## WSSe in P-3m1
DFT-r2SCAN results
remark: doubtful: it includes the strain energy of another functional's geometry
formation energy from the elements: -0.73 eV/atom

## Cu6Br5Cl in P31m
DFT-PBE results
formation energy from the elements: -0.33 eV/atom

## NbTaS2Se2 in Cm
rev-vdW-DF2 results
formation energy from the elements: -1.05 eV/atom

## TiSnS4 in P2/m, sheet, 1 layer
MACE-MPA-0 (machine-learned potential) results
remark: doubtful: it includes the strain energy of another functional's geometry
formation energy from the elements: -0.76 eV/atom